First-principles data

Crystal & System & Functional & Remark & Result \\
\hline
the reaction SiBrI* → SiI* + Br* on Si-terminated Mo5Si3(110) & - & RPBE//rev-vdW-DF2 & not checked against measurements & reaction energy with each species adsorbed separately -0.42 eV \\
amorphous GeSe2 & reaction Ge-Se + HCl → Ge-Cl + H-Se of one molecule with one Ge-Se bond, lowest found in a search over such bonds & r²SCAN+rVV10 & this method missed its lab check on reaction energies; a learned potential made the glass & ΔE$_{rxn}$ (vs. free molecule + empty glass, negative = favourable) -0.33 eV \\
Si0.5Ge0.5(100)-(2×1), with one Cl on each dimer atom & etch step (*Ge)(*Si)(*SiCl)GeCl + H(g) → (*Si)(*SiCl)GeHCl + *Ge• (H• breaking the Ge-Ge back bond), at a site with one Ge that starts bonded to Cl at 2.16, Si at 2.40, Si at 2.47 and Ge at 2.44 Å, whose 2.44 Å bond breaks, 1.22 nm² cell & r²SCAN+rVV10 & not checked against measurements; one random arrangement of the alloy & reaction energy ΔE$_{r}$ (product relative to isolated reactants) -0.89 eV \\
hydroxylated hexagonal La$_{2}$O$_{3}$(0001) at a coverage of 10.0 OH per nm² & reaction O-H* + TiCl4 → O-TiCl3* + HCl (first ligand exchange), 1.20 nm² supercell & ωB97M-V//r²SCAN+rVV10 & not checked against measurements & reaction energy with both reactants and products at infinite separation -1.68 eV; best-site reaction energy including product desorption, from separated reactants to separated products (best of the sites found) -2.52 eV; reaction energy ΔE, separated reactants → adsorbed products (before desorption) -1.81 eV; ΔE$_{des}$ of the gaseous product 0.12 eV \\
loss of one I atom from adsorbed Hf(NH$_{3}$)I$_{4}$ to the Hf/N-terminated HfN(100) surface, leaving Hf(NH$_{3}$)I$_{3}$* and I* & - & rev-vdW-DF2 & this method puts whole depositions too far uphill & reaction energy with each species adsorbed separately 0.41 eV \\
the reaction TaH2Cp2* → TaH2(Cp)* + (Cp)* on N-terminated ε-TaN(10-11) & - & r²SCAN+rVV10//rev-vdW-DF2 & this method puts whole depositions too far uphill; an adsorbate's ring lies on the surface, and has nearly left its metal & reaction energy with each species adsorbed separately -1.34 eV \\
dissociation of adsorbed CHNH into HCN* and H* on Al-terminated NiAl(100) & - & optB88-vdW//rev-vdW-DF2 & not checked against measurements & reaction energy with each species adsorbed separately 0.31 eV \\
amorphous WO3 & reaction W-O + HBr → W-Br + H-O of one molecule with one W-O bond, at one 2.02 Å bond picked for a low transition state, with the attacked W bonded to 5 O, and the leaving O to 2 W at an angle of 145° to the bond & PBE0-D3(BJ) on r²SCAN+rVV10 geometries & the same calculation in r2SCAN+rVV10 missed its lab check on reaction energies; a learned potential made the glass; other bonds change too; its cells are open ones, with large voids; the search is unsure in glasses with a metal; the molecule splits at another bond first; the attacked bond doesn't fully break & ΔE$_{rxn}$ (vs. free molecule + empty glass, negative = favourable) -0.73 eV \\
reaction HCOOH* → CHOH* + O* on Ru(0001) precovered with 1.3 DMPD per nm² & 1.59 nm² cell, dmpd: 2,4-dimethylpentadienyl & r²SCAN+rVV10//rev-vdW-DF2 & not checked against measurements; an adsorbed state may be short-lived & reaction energy with each species adsorbed separately -0.65 eV \\
cleavage of Si$_{2}$H$_{6}$* to 2 SiH$_{3}$* on Si-terminated tetragonal WSi$_{2}$(112) at 12.9 nm⁻² O precoverage & supercell area of 1.24 nm² & RPBE//rev-vdW-DF2 & not checked against measurements; the surface itself rearranges; may include a further rebuilding of the surface & reaction energy with each species adsorbed separately 0.43 eV \\
clean Al-adatom-reconstructed AlN(0001)-2×2 & reaction Si2H6(g) → SiH3* + SiH3* (dissociative adsorption; SiH3 goes to the Al adatom and SiH3 to the Al rest atom) at an adatom and the nearest rest atom (bare Al and bare Al), cell area 1.00 nm² & RPBE//r²SCAN+rVV10 & not checked against measurements; one fragment hasn't reached its own site; other bonds change too; the product isn't quite the equation's & ΔE$_{rxn}$ (separated reactants → product) -1.13 eV \\
reaction Zr(CH3CH(CH2)CH3)Cp2Cl* → ZrCp2Cl* + CH3CH(CH2)CH3* on Al-terminated D023-ZrAl3(110) & - & r²SCAN+rVV10//rev-vdW-DF2 & this method puts whole depositions too far uphill & reaction energy with each species adsorbed separately -0.68 eV \\
reaction Al(C$_{2}$H$_{5}$)I$_{2}$* → AlI$_{2}$* + C$_{2}$H$_{5}$* on Al/Cu-terminated θ-CuAl$_{2}$(101) & - & rev-vdW-DF2 & this method puts whole depositions too far uphill & reaction energy with each species adsorbed separately 0.31 eV \\
reaction Al(Me-amd)(CH3)* → Al(Me-amd)* + CH3* on Al-terminated Ni2Al3(10-11) & Me-amd: N,N'-dimethylacetamidinate & rev-vdW-DF2 & this method puts whole depositions too far uphill & reaction energy with each species adsorbed separately 0.25 eV \\
Al$_{2}$O$_{3}$(1$\bar{1}$02) (α phase, clean surface) & etch step *AlCl + HCl(g) → *AlCl-Cl + H (on 1 O) (HCl splitting its H-Cl bond; once the site has reacted with 1 HCl), cell area 1.22 nm² & rev-vdW-DF2//r²SCAN+rVV10 & not checked against measurements; other bonds change too & reaction energy ΔE$_{r}$ (product relative to isolated reactants) -1.25 eV \\
bare Si(100), with buckled dimers (p(2×2)) & reaction H2O → OH* + H* (dissociative adsorption), 1.18 nm² cell & RPBE//r²SCAN+rVV10 & not checked against measurements; the path was followed in a higher electronic state & ΔE$_{rxn}$ (separated reactants → product) -1.83 eV \\